Calculated properties

Calculations on Si substituting for P in luzonite-type InGa3P4 (P-43m) (12.5% Si) with DFT-PBE yield a lattice parameter a of 5.636 Å, an average bond length at the dopant site (4 nearest neighbors) of 2.446 Å and a relative change in mean atomic volume of 0.993 %.
Calculations on a sheet of Sn2PtS3Se3 (No. 8) (2-layer slab) with r2SCAN+rVV10 (remark: doubtful) yield a CBM depth below vacuum of 4.88 eV.
Calculations on a (001)-oriented surface of magnesium metagermanate (MgGeO3) (No. 12) (22.9 Å slab) with DFT-r2SCAN yield a CBM depth below vacuum of 4.61 eV.
With PBE+rVV10L, we obtain for β-molybdenum digermanide a density of electronic states g(E) within roughly 0.2 eV on either side of the Fermi level of 0.222 states/eV per atom and a Fermi velocity averaged over the Fermi surface of 3.968 10⁵ m/s.
With DFT-PBEsol, we obtain for a sheet of Sn2Pt2Se3S5 a mean nearest-neighbour (NN) spacing of 2.449 Å, a height difference Δz between the highest and lowest atoms of 3.125 Å, a lattice parameter a of 7.293 Å, a b-axis length of 12.59 Å, an average nearest-neighbor distance around S (CN = 3) of 2.462 Å and an average nearest-neighbor distance around Se (CN = 3) of 2.620 Å.
With DFT-PBEsol, we obtain for a nitrogen substitutional on boron (N_B) in perovskite-type LaRh3B (1-in-8 replacement) (remark: doubtful) a density of electronic states g(E) within roughly 0.4 eV on either side of the Fermi level of 0.467 states/eV per atom.
With PBE+D3(BJ), we obtain for TiMoSSe3 (P3m1) a lattice parameter a of 3.319 Å and a cell parameter along the c axis of 24.74 Å.
Calculations on a (10-10)-oriented surface of platinum ditelluride (PtTe2) (No. 164) (7.0 Å slab) with DFT-PBEsol yield a mean nearest-neighbour (NN) spacing of 2.631 Å, a slab thickness d between the centres of the outermost atoms of 5.386 Å and a minimum distance between any two atoms of 2.629 Å.